Calculated properties

compound  symmetry  case  theory  remark  enthalpy of formation [eV/atom]
Ga3PAs2  Pmn21, No. 31  -  PET-OMAD-S (machine-learned potential)  -  -0.34
NbTi3O8  P-4m2, No. 115  -  SCAN  doubtful: it includes the strain energy of another functional's geometry  -3.08
SnTiCa2O6  Pmm2, No. 25  -  DFT-PBEsol  -  -2.72
Cd3Zn3P4  P-42m  -  PET-OMat-S (machine-learned potential)  -  0.07
Ti3WSi4  Pmm2, No. 25  -  DFT-r2SCAN  -  -0.36
GaB3SbAs3  Ima2  Cm order with 42% unlike pairs  DFT-PBEsol  -  0.21
palladium monoantimonide  P63/mmc, No. 194  wurtzite starting geometry  SCAN  doubtful: it includes the strain energy of another functional's geometry  -0.22
Ga2SrAs2  P21/c, No. 14  -  PBE+D3(BJ)  doubtful: it includes the strain energy of another functional's geometry  -0.62
SnSiO4  Cmmm  -  DFT-PBE  -  -1.93
Zr4SSe7  Pm, No. 6  -  TPSS  doubtful: it includes the strain energy of another functional's geometry  -1.43
SnSSe  -  2D slab  DFT-PBE  -  -0.30
SrTi2B2O7  R32  -  DFT-PBEsol  -  -2.69